{"compound": "HgYAuGa", "space_group": "F-43m", "system": "on the lattice of MgYAuGa", "method": "M11-L", "density of electronic states g(E) within roughly 0.2 eV on either side of the Fermi level [states/eV per atom]": 0.378}
{"compound": "tetragonal Ba2Sr2Pd", "space_group": "P4/mmm, tetragonal", "method": "PBEsol", "density of electronic states g(E) within roughly 0.2 eV on either side of the Fermi level [states/eV per atom]": 0.804, "Hill shear modulus [GPa]": 10.39, "Hill-averaged Young's modulus [GPa]": 26.34, "C11 [GPa]": 34.48, "C12 [GPa]": 11.00, "C13 [GPa]": 10.59}